Calculated properties

[WC] KAlSbH [R3m]: computed direct gap Eg,dir = 1.849 eV